First-principles data

HgVCl4 (space group Imma, No. 74) by PBE+U => atomic volume 27.3 Å3/atom
Tl2AuInSe4 (space group I4/mcm) by r2SCAN+rVV10 => heat of formation -0.43 eV per atom
RbAgF4 (space group P42/m, No. 84) by PBE0 => heat of formation -1.72 eV per atom
K2MnF6 (space group Fm-3m) by HSE => computed direct band gap 5.80 eV
CdSiO3 (space group R-3, No. 148) by r²SCAN => calculated density 6.05 g/cm³, decomposition energy ΔEd (compound minus competing phases) 151 meV/atom, cohesive energy per atom 5.07 eV per atom; vs expt.: CdSiO3 (P21/c): density = 4.928 g/cm³
FeSc2CrN4 (space group Fmmm, No. 69) by HSE06+D3 => heat of formation -1.36 eV per atom
ZrOSe (space group P4/nmm) by r2SCAN+rVV10 => net spin moment 0.00 μB/atom
Na2NiP2 (space group Cmcm) by HSE => computed direct band gap 1.27 eV